Computed values

Calculations on the gas-phase reaction SnMe3(OEt) → SnHMe3 + MeCHO with CCSD(T)//PBE0-D3(BJ) (remark: not checked against measurements) yield a reaction enthalpy at 298 K of 96.3 kJ/mol. Calculations on the reaction Mo(MeCp)(CO)2(NO) → O* + C8H7MoNO2* (Mo(MeCp)(CO)2(NO) = dicarbonyl(methylcyclopentadienyl)(nitrosyl)molybdenum) at a full inhibitor layer of bis(dimethylamino)dimethylsilane (bound by SiMe2(NMe2)2 → SiC6H17N2* + ½ H2; 2.0 per nm²), less one molecule per cell, on clean molybdenum (110) surface (1.54 nm² slab cell, gas phase at 10 Pa) with transition-state theory on rev-vdW-DF2//r²SCAN+rVV10 (remark: not checked against measurements; from a constrained structure, not a true saddle; with estimated vibrations) yield a lg(k$_{rev}$/s⁻¹), T = 250 °C of -13.1 and a log10 of the probability of reaction per gas-surface collision at 250 °C of 0.0. Calculations on gaseous MoO(Me-amd) (name: (N,N'-dimethylacetamidinato)oxomolybdenum) with B2GP-PLYP-D3(BJ)//ωB97X-D3(BJ) (remark: the doublet is spin-contaminated, so the true gap may differ much) yield a ΔE$_{el}$(quartet → doublet) of 0.43 eV. With transition-state theory on optB88-vdW//r²SCAN+rVV10, we obtain for the reaction Mo(CO)6 → Mo(CO)5* + CO at a full inhibitor layer of pivalic acid (bound by tBuCOOH + OH* → C5H9O2* + H2O; 3.6 per nm²), less one molecule per cell, on a-Al$_2$O$_3$ (7.2 OH/nm²) (1.11 nm² slab cell, gas phase at 10 Pa) (remark: not checked against measurements; one patch of a glass that a learned potential made; the slab has a lower form; with estimated vibrations) a lg(k/s⁻¹) for the reaction starting from the adsorbed state, 250 °C of -6.4. Calculations on polar orthorhombic (Pca21) HfO2 with Co on 9.38% of the cation sites and compensating vacancies on 4.69% of the O sites (stress-free, one quasi-random Hf29Co3O61 cell) with DFT-r2SCAN (remark: not checked against measurements) yield a unit-cell parameter a of 5.206 Å, a unit-cell dimension along the b axis of 5.031 Å and a unit-cell parameter c of 5.061 Å. With ωB97X-D3(BJ), we obtain for gaseous WSCl2 (name: dichlorosulfidotungsten) (remark: a ground state's spin is unsure) a harmonic vibrational frequency of mode 1 of 6 (ascending order) of 77 1/cm, a harmonic vibrational frequency of mode 2 of 6 (ascending order) of 104 1/cm, a harmonic vibrational frequency of mode 3 of 6 (ascending order) of 117 1/cm, a harmonic vibrational frequency of mode 4 of 6 (ascending order) of 405 1/cm, a harmonic vibrational frequency of mode 5 of 6 (ascending order) of 417 1/cm and a harmonic vibrational frequency of mode 6 of 6 (ascending order) of 600 1/cm. Calculations on the silicon interstitial in B-Ta$_2$O$_5$ with DFT-r2SCAN yield a d$_{NN}$(Si–O) at q = +4 of 1.74 Å and a d$_{NN}$(Si–O) at q = +3 of 1.74 Å. With DFT-r2SCAN, we obtain for H_i defect in amorphous In-Ga-Zn oxide, cation ratio In:Ga:Zn = 2:1:3 (q = +1, hydroxyl, d(O–Zn) = 2.01 Å, d(O–Ga) = 2.19 Å, d(O–In) = 2.21 Å, d(H···O) = 1.8 Å to the next O) (remark: a learned potential made the glass; this method's wavenumbers just missed their lab check) an O-H stretching frequency in the harmonic approximation of 3428 1/cm, a R_O-H of 0.980 Å and a q$_{Bader}$(H) of 0.58 e.